Simulation summary

the Ni4GeSi(100) surface [Pmn21] (5.6 Å film) was studied in LDA, where its mean density of states in a window of roughly ±0.2 eV centred on EF equals 0.668 states/eV per atom.
Within rev-vdW-DF2, TaWS4 [P-6m2] is found to have a lattice parameter a of 3.247 Å and a cell length c of 12.30 Å.
Within SevenNet-l3i5 (machine-learned potential), Hf3ZrC4 [Pm-3m] is found to have a bulk modulus of 237 GPa.
Within PET-OMat-S (machine-learned potential), Sb(Si) (site 2 of 2) in SnSi2N4 [P21/m] (1 in 8) is found to have a substitution energy E_sub of 5.23 eV.
Experiment gives bulk SiC (4H, P63mc) a band gap of 3.23 eV (approximate). Within HSE06, the SiC(100) surface [C2/m] (14.9 Å film) is found to have a calculated energy band gap of 1.39 eV.
A thin (0001)-oriented layer of MgSnO3 (about 10 Å thick, with Cd for the outermost Mg) was studied in HSEsol, where its calculated direct band gap equals 3.564 eV.
In the lab, undoped GaF3 (R-3c) shows a band gap of 9.8 eV. Within HSE06@PBE, S substituting for F in GaF3 [R-3c] (16.7% S) (remark: doubtful) is found to have a calculated maximum gap around the Fermi energy of 2.208 eV.
Within PET-MAD-S 1.6 (machine-learned potential), Pb2Ge2SeS2Te3 [Cm] is found to have an atomic volume of 29.3 Å³/atom.